DFT results

compound	symmetry	system	method	remark	result
Bi2 Ge2 Te5	R3m, #160	Al_Ge defect (site 2 of 2), 1/8 substitution	rVV10	doubtful: the moment doesn't fit the electron count, so bands are partly filled on this k-mesh	net spin moment of the cell 0.834 μB; largest spin moment on one atom 0.137 μB
Co7 Fe5 Pt2	C2/m, #12	neutral Pt_Fe defect (next to 8 Co), 28 atoms per supercell	r²SCAN	-	mean outward shift of the defect site's first shell of neighbours 0.093 Å; largest shift of a host atom 0.139 Å
Co1 Ga1 Sn1	F-43m, #216	-	HSE06	-	density of states within about 0.4 eV of the Fermi level 0.482 states/eV per atom
SrPtGe	P213	(001) surface, 6.6 Å film	HSE06	doubtful: it includes the strain energy of another functional's geometry	surface energy 1.02 J/m²
ordered Ga0.4Al0.6P0.8As0.2 (010) surface	Imm2, #44	film thickness 7.8 Å	rSCAN	doubtful: it includes the strain energy of another functional's geometry	surface energy 0.93 J/m²
Se2 Ti1 (001) surface	Fd-3m, #227	film thickness 5.0 Å	optB88-vdW	-	ionization potential 5.76 eV
15R-ZnS	R3m, #160	Bi_Zn defect (site 4 of 5), 1/15 substitution	HSE06	doubtful: it includes the strain energy of another functional's geometry	substitution energy 3.54 eV
Bi1 Ga1 H1 Rb1	P3m1, #156	neutral V_Bi defect, 36 atoms per supercell	AM05	-	calculated gap between filled and empty levels 0.000 eV
Ca1 Cu2 Mg1 P2 (11-20) surface	P-3m1, #164	film thickness 3.9 Å	r²SCAN	-	surface energy 1.03 J/m²
Pt1 Te4 Ti1	P-3m1, #164	-	r²SCAN	-	density of states within about 0.4 eV of the Fermi level 0.469 states/eV per atom
Cs1 S2 Sc1	R3m, #160	neutral V_S defect (site 2 of 2), 28 atoms per supercell	LDA	-	net spin moment of the cell 0.000 μB; largest spin moment on one atom 0.000 μB
TiIn7As5Sb3	Cm	close pair	HISS	-	calculated widest gap near the Fermi level 0.512 eV; calculated gap between filled and empty levels 0.512 eV; net spin moment of the cell 2 μB; largest spin moment on one atom 0.959 μB